crystal  symmetry  system  theory  result
ordered Mg₀.₇₅Hg₀.₂₅Te  P4̄3m  -  AMSET without the carriers' screening of phonons (r2SCAN's bands fitted to HSE06's, with spin-orbit coupling)  electron mobility at room temperature (AMSET) 160 cm² V⁻¹ s⁻¹; peak n-type thermoelectric power factor S²σ at room temperature from AMSET 3.5 μW/(cm K²); Seebeck coefficient calculated with AMSET at room temperature and an electron concentration of 10¹⁹ cm⁻³ -136 μV K⁻¹; zT_max (n-type, 300 K, assumed κ_lat) 0.09; AMSET electron mobility along the second-best axis at room temperature 160 cm² V⁻¹ s⁻¹; Fröhlich scattering rate for electrons in the pristine material at room temperature 63.3 per ps
BaHgO₂  R3̄m  temperature: 300, bands: hse06, carriers: electrons, doping: 19  AMSET (r2SCAN's bands fitted to HSE06's, without spin-orbit coupling)  electron mobility at room temperature (AMSET) 9 cm² V⁻¹ s⁻¹; AMSET electron mobility along the second-best axis at room temperature 11 cm² V⁻¹ s⁻¹; polar optical phonon (POP) fraction of intrinsic electron scattering at room temperature 96 %; Fröhlich scattering rate for electrons in the pristine material at room temperature 224.6 per ps; electron mobility at n = 10¹⁹ cm⁻³ and 300 K (AMSET) 16 cm² V⁻¹ s⁻¹; σ (AMSET, ne = 10¹⁹ cm⁻³, T = 300 K) 26 S/cm